First-principles data

Crystal  Symmetry  Method  Result
tetragonal Ti2RuAl  P4/mmm  PET-OMat-S (machine-learned potential)  shear modulus (Hill average) 45.69 GPa; Young's modulus (Hill average) 124.0 GPa; elastic constant C11 177.3 GPa; elastic constant C12 142.2 GPa; elastic constant C13 125.9 GPa; elastic constant C33 164.7 GPa
YScAl2N4  C2/m  DFT-PBEsol  hole mass (harmonic mean over directions) 0.464 m_e; shear modulus (Hill average) 116.3 GPa; Young's modulus (Hill average) 293.2 GPa; Poisson's ratio (Hill average) 0.260; longitudinal speed of sound in a polycrystal 8.654 km/s